DFT-r2SCAN run on Al₆Re in Cmcm, C-vacancy pair (Cᵢ–v_Re) (remark: not checked against measurements; a host atom left its site as it relaxed; may depend on the cell's size) finished: defect formation energy relative to the lowest-energy C site at the Al-rich limit where a native defect becomes spontaneous = 0.00 eV, defect formation energy relative to the lowest-energy C site at the Re-rich limit where a native defect becomes spontaneous = 1.72 eV, relative formation energy of C (most stable site = 0) at chemical potentials midway between the two limits = 0.38 eV
DFT-PBEsol run on Ru2Si in Pnma, interstitial C next to a vacancy of Ru, vacancy on the 4c Ru site whose nearest neighbor is Si at 2.44 Å, in a hole beside the vacant site (remark: not checked against measurements; only metastable, as the same atoms are lower as a pair) finished: defect formation energy relative to the lowest-energy C site at the Ru-rich limit where a native defect becomes spontaneous = 1.61 eV, defect formation energy relative to the lowest-energy C site at the Si-rich limit where a native defect becomes spontaneous = 0.93 eV, relative formation energy of C (most stable site = 0) at chemical potentials midway between the two limits = 1.27 eV